r2SCAN predicts that a neutral Ge-on-Ni antisite in PdNiGe (space group P4/nmm) (24-atom cell) has a greatest distance moved by any host atom of 0.280 Å.
r²SCAN+D3(BJ) gives a neutral Ta-on-Se antisite in a sheet of TaSe2 (36-atom cell) (remark: doubtful) a work function φ of 5.5 eV.